Crystal; Symmetry; Case; Theory; Remark; Result
YAgSe₂; No. 164; (112̄0) facet, 12.1 Å film; HSE06; -; E_surf 0.58 J m-2
Ti5In4Ga; P4/mmm; (110) surface, 6.2 Å film; PBEsol; -; E_vac − EF 4.17 eV
TiNb₁₄Al; No. 123; neutral Nb vacancy (site 3 of 5), 32-atom cell, from the pure elements; rev-vdW-DF2; doubtful: it includes the strain energy of another functional's geometry; E_f 3.00 eV
Hf₃PtAl₃Ge₂; No. 157; -; r²SCAN; -; electronic DOS in a window of about ±0.4 eV centered on the Fermi energy 0.568 states/eV per atom
AgHg₂GaSe₂S₂; No. 42; -; PET-OMat-S (machine-learned potential); -; "shear sound speed (polycrystalline) 1.620 km s⁻¹; elastic Debye temperature θD 182.2 K"
Ni₆Zn₂Ge; -; (101̄0)-cut slab, about 12 Å thick (on the ordered crystal's own axes), with Pt for the outermost Ni; AM05; -; computed electronic band gap 0.00 eV
Co₂Pt₃Cu₇; No. 65; -; MACE-MPA-0 (machine-learned potential); -; bulk modulus K 169 GPa
tetragonal double perovskite Sr₂ZnWO₆; -; -; HSE06; -; E_f -2.50 eV atom⁻¹
InGa₅Se₅S; No. 8; freestanding sheet, 2 layers; r2SCAN+D3(BJ)-ATM; -; electron effective mass m* 0.17 mₑ
SrMg5P4; P-3m1; (11-20) surface, 6.3 Å film; r2SCAN+D3(BJ)-ATM; -; E_surf 1.11 J m-2
CaLaNi₄Ge₂; No. 187; -; PET-OMat-S (machine-learned potential); -; bulk modulus K 81 GPa
K₃BiO₄; No. 2; -; LDA; doubtful; computed largest gap near EF 1.970 eV
orthorhombic YNiO₃ perovskite; -; (001) facet, 5.1 Å film; HSE06; -; largest local spin magnetic moment μ_spin 0.930 μB
ordered Hg₀.₈₇₅Zn₀.₁₂₅Te; No. 38; neutral Te vacancy (site 4 of 5), 32-atom cell, from the pure elements; r²SCAN; -; E_f 1.42 eV
Cd3Zn3S2Se4; Cm; Hg substituting for Zn (site 2 of 3), 1 in 9; LDA; doubtful: it includes the strain energy of another functional's geometry; substitution energy E_sub 1.08 eV
Ta6Ni7; R-3m; (10-11) surface, 4.1 Å film; r2SCAN+rVV10; -; computed electronic band gap 0.00 eV